First-principles data

crystal & space group & case & method & WF [eV] & measured \\
\hline
W$_2$B$_3$ (131) & Cmcm, No. 63 & - & r2SCAN meta-GGA & 4.80 & - \\
Ti$_6$Ge$_5$ (001) & Ibam, No. 72 & - & DFT (PBEsol) & 3.61 & - \\
ZrSi2-type HfSi$_2$ (010) & - & - & r2SCAN+rVV10 & 4.31 & HfSi2 (Cmcm): work function = 4.51 eV (298 K) \\
CaNi$_2$Al$_5$ (103) & Immm, No. 71 & nonmagnetic calculation & r2SCAN meta-GGA & 4.12 & - \\
YPdGa2 & Cmcm & (021) surface & r2SCAN+rVV10 & 3.58 & - \\
Nd2CuSn6 & Cmmm & (131) surface & r2SCAN meta-GGA & 3.92 & - \\
FeIrO$_4$ (110) & I4$_1$md, No. 109 & - & r2SCAN meta-GGA & 6.39 & - \\
Cu$_2$CoO$_4$ (310) & Fd$\bar{3}$m, No. 227 & - & r2SCAN+U+rVV10 & 6.32 & - \\
MgHf2Ni9 & R-3m & (02-21) surface & r2SCAN meta-GGA & 4.35 & - \\
Hf$_2$TiN (001) & Immm, No. 71 & - & r2SCAN meta-GGA & 3.42 & - \\
Mg$_{17}$Al$_{12}$ (110) & I$\bar{4}$3m, No. 217 & - & r2SCAN meta-GGA & 3.77 & - \\
IrAl$_2$ (112) & Pnma, No. 62 & - & r2SCAN meta-GGA & 4.34 & - \\
Er$_3$As$_2$Te (10$\bar{1}$3) & P$\bar{3}$m1, No. 164 & - & r2SCAN+rVV10 & 3.49 & - \\
MoPt$_3$Si$_4$ (013) & Pnma, No. 62 & - & r2SCAN meta-GGA & 4.83 & - \\
ScIrAl (001) & Pnma, No. 62 & - & r2SCAN meta-GGA & 3.47 & - \\
HfVP (210) & Pnma, No. 62 & - & r2SCAN meta-GGA & 4.00 & - \\